Crystal & Symmetry & System & Functional & Remark & Specific surface energy [J m-2] \\
\hline
InAsTe3 & R3m & (11-20) surface & r²SCAN+rVV10 & - & 0.39 \\
GaHf3N2(10-11) surface & P63/mmc & - & r2SCAN & - & 1.92 \\
Ti2Nb3Mo4 & P-3m1 & (01-13) surface & r²SCAN+rVV10 & - & 3.03 \\
BaZnGa(0001) surface & P-6m2 & - & r2SCAN & - & 0.78 \\
ZrCoGa & P-62m & (20-21) surface & r2SCAN & - & 2.00 \\
Y4PtIn(211) surface & F-43m & - & r2SCAN & - & 1.21 \\
Zr5Te4(210) surface & I4/m & - & r2SCAN & - & 0.63 \\
AgMg2InS4(010) surface & Cm & - & r2SCAN & - & 0.52 \\
Mg3HgTe4(102) surface & I-42m & - & r²SCAN+rVV10 & - & 0.41 \\
Pt3Se2 & R32 & (10-10) surface & r2SCAN & perhaps lowered by a distortion & 0.55 \\
LaPd2Al2 & P4/nmm & (102) surface & r2SCAN & - & 1.32 \\
Nb3Pd(221) surface & Pm-3n & - & r2SCAN & - & 2.51 \\
LaNi5Ge2(101) surface & Immm & NSP calculation & r2SCAN & - & 1.48 \\
CdBeSe2(110) surface & Pna21 & - & r2SCAN & - & 0.38 \\
KVTeO6(10-12) surface & P-31c & - & r2SCAN & - & 0.43 \\
BaSe3(110) surface & P-421m & - & r²SCAN+rVV10 & - & 0.60 \\